r2SCAN meta-GGA predicts that orthorhombic cesium lead bromide has an onset of strong absorption (10 per μm) of 4.190 eV, a reflectance at 589 nm of 12.47 %, a refractive index at 589 nm of 2.092, an extinction coefficient at 589 nm of 0.000, a refractive index at 193 nm of 1.232 and an extinction coefficient at 193 nm of 1.503.